We ran BEEF-vdW on rev-vdW-DF2 geometries on an ordered monolayer of the alkyne C6H10 (R-C≡CH → RCC* + ½ H2, R = butyl) on clean TiN(100) surface (2-molecule cell, 3.2 molecules/nm²) (remark: this kind of calculation missed its lab check; such changes were mostly too negative) and found that its Φ_coated − Φ_uncoated is 0.87 eV.
We ran RPBE-D3//r²SCAN+rVV10 on Hf(NEtMe)4 adsorbed on bare Si(100), with buckled dimers (p(2×2)) (molecular adsorbate, areal density 0.42 nm⁻²) (remark: the same calculation in r2SCAN+rVV10 missed its lab check) and found that its adsorption energy (negative if bound) is -3.32 eV.
When 1L-GeS in the SnS-type phase (strained by +4% along zigzag and clamped along armchair, atoms relaxed from a polar structure) is calculated with HSE06 on r²SCAN+rVV10 geometries (remark: not checked against measurements), the E_VBM(Γ) − E_vac (top side) is -5.576 eV and the CB edge position (0.77 of the way from the zone centre to Y) vs. top vacuum level is -3.012 eV.
When SiCl2OCH3 adsorbed on Si-terminated NbSi2(10-12) is calculated with rev-vdW-DF2, the longest silicon-chlorine bond length in the adsorbate is 2.10 Å.